First-principles data

sX-LDA gives AuAgBa4O6 (space group Cmcm, orthorhombic) (at 20 GPa) a computed E_gap of 2.61 eV. DD-RSH-CAM gives CO2 (space group Pnma) (at 2 GPa) a computed E_gap of 12.21 eV. SCAN+rVV10 predicts that BiCuAg (space group I4/mmm, tetragonal) (+2.4% uniaxial strain along [100], other dimensions held) has a computed E_gap of 0.00 eV. HSE06+D3(BJ) gives C22H32Se4 (space group P-1, triclinic) a computed E_gap of 2.28 eV.